First-principles data

Crystal	Symmetry	Case	Theory	Remark	Result
Hg3CdTe4	P-43m	(110) surface	the study of adsorption in HSE06 (starting from r2SCAN+rVV10's structures)	on one of two sides that nearly tie	HSE06 ΔE_ads(S) 0.91 eV; E_ads(O) − E_ads(S) (HSE06) 1.408 eV
SrCu4Ag(010) surface	Cmmm, orthorhombic	-	the study of adsorption in HSE06 (starting from r2SCAN's structures)	-	HSE06 ΔE_ads(S) -1.896 eV
Mg2AuInTe4(101) surface	I-42m, tetragonal	-	the study of adsorption in HSE06 (starting from r2SCAN+rVV10's structures)	-	HSE06 ΔE_ads(S) 0.17 eV
Mg4ZrN4	P-1	(10-1) surface	the study of adsorption in HSE06 (starting from r2SCAN's structures)	-	HSE06 ΔE_ads(S) -1.26 eV